First-principles data

| Crystal | Space group | System | Theory | Remark | Result | measured |
|---|---|---|---|---|---|---|
| monoclinic HfO2 | P21/c | interstitial F next to interstitial H, net spin 1 μB at charge -1 and 0 μB at charge -2, in a metastable form at charge -2 | HISS | one charge is never the lowest (negative U); the pair isn't bound at some charges; one charge would lose its carrier to a band; this method missed its lab check | (1-/2-) defect level above the top of the valence band 6.60 eV; (1-/2-) defect level below the bottom of the conduction band -0.02 eV | - |
| gallium(III) arsenide | - | Cr dopant on a Ga site, net spin moment: 2 μB for charge +1, 3 μB for charge 0 | HISS | may be a broken-symmetry spin state; this method missed its lab check | (1+/0) defect level above the top of the valence band 0.02 eV; (1+/0) defect level below the bottom of the conduction band 1.70 eV | GaAs (F-43m): defect level above the valence band = 0.4 eV (for Cr, donor, substitutional, absorption photoionization) |
| CuAu-ordered Ga₀.₅Al₀.₅As | P-4m2, #115 | W dopant on an Al site, ordered alloy | DD-RSH-CAM | spin-orbit coupling matters here, and is left out; less sure for a partly filled d or f shell | (1+/0) defect level above the top of the valence band 1.18 eV; (1+/0) defect level below the bottom of the conduction band 0.85 eV; (0/1-) defect level above the top of the valence band 1.72 eV; (0/1-) defect level below the bottom of the conduction band 0.31 eV | - |
| ruthenium interstitial in amorphous Nb₂O₅ | - | averaged over the lowest-energy site in each cell | r2SCAN | not checked against measurements; a learned potential made the glass | (4+/3+) defect level above the top of the valence band 1.43 eV | - |
| quartz (silicon dioxide) | P3₂21, #154 | Na interstitial, net spin moment: 0 μB for charge +1, 1 μB for charge 0 | DD-r2SCAN | one charge is never the lowest (negative U) | (1+/0) defect level above the top of the valence band 9.24 eV; (1+/0) defect level below the bottom of the conduction band 1.34 eV | - |
| As substitutional at the Se site of freestanding single-layer 1T-ZrSe₂ | - | - | dielectric-dependent range-separated hybrid r2SCAN | a shallow level, mostly set by the cell's size; depends on the cell's size; one charge is never the lowest in HSE06 (negative U); such values missed their lab check | (0/1-) defect level above the top of the valence band 0.54 eV; (0/1-) defect level below the bottom of the conduction band 1.28 eV; absolute (0/-1) transition level (vacuum level = 0) -5.96 eV | - |
| O at an interstitial site in amorphous In-Ga-Zn oxide (In:Ga:Zn = 2:1:2 at. ratio) | - | site forming a peroxide in charge state 0, one O bonded to Ga (2.05 Å) and In (2.24 Å), the other to Ga (1.91 Å) and In (2.21 Å) | HSE06 | a learned potential made the glass; not checked against measurements, and a related check on crystals missed; one site in one model | (0/2-) defect level above the top of the valence band 1.68 eV | - |
| rutile stannic oxide | - | La dopant on a Sn site | HSE06 | less sure for a partly filled d or f shell; a lower state may be missing; the host's gap may be too narrow; not checked against measurements | (0/1-) defect level above the top of the valence band 0.61 eV; (0/1-) defect level below the bottom of the conduction band 2.26 eV | - |
| wurtzite AlN | P63mc | Ta on Al's site | DD-RSH-CAM | spin-orbit coupling matters here, and is left out; less sure for a partly filled d or f shell | (2+/1+) defect level above the top of the valence band 3.89 eV; (2+/1+) defect level below the bottom of the conduction band 2.51 eV; (1+/0) defect level above the top of the valence band 4.59 eV; (1+/0) defect level below the bottom of the conduction band 1.80 eV; (0/1-) defect level above the top of the valence band 5.84 eV; (0/1-) defect level below the bottom of the conduction band 0.55 eV | - |
| zinc-blende Si₀.₅Ge₀.₅ | - | Se dopant on a Si site, ordered alloy, lowest-energy configuration for each charge state | HSE06 | not checked against measurements | (2+/1+) defect level above the top of the valence band 0.40 eV; pressure derivative of the (+2/+1) level position above the valence-band maximum -1 meV/GPa; pressure coefficient of the energy separation from the (+2/+1) level up to the CBM -16 meV/GPa | - |
| zinc telluride | - | Ta dopant on a Zn site | HSE06 | spin-orbit coupling matters here, and is left out; less sure for a partly filled d or f shell | (1+/0) defect level above the top of the valence band 1.63 eV; (1+/0) defect level below the bottom of the conduction band 0.69 eV; (0/1-) defect level above the top of the valence band 2.03 eV; (0/1-) defect level below the bottom of the conduction band 0.30 eV | - |
| YAl3N4 | Cm | Ru on Al's site, an ordered alloy, on the 2a site with 4 N neighbours at a mean 1.95 Å | r2SCAN with HSE06 band edges | less sure for a partly filled d or f shell; the host's gap may be too narrow | (2+/1+) defect level above the top of the valence band 1.01 eV; (2+/1+) defect level below the bottom of the conduction band 2.70 eV; (1+/0) defect level above the top of the valence band 2.02 eV; (1+/0) defect level below the bottom of the conduction band 1.69 eV; (0/1-) defect level above the top of the valence band 2.69 eV; (0/1-) defect level below the bottom of the conduction band 1.02 eV | - |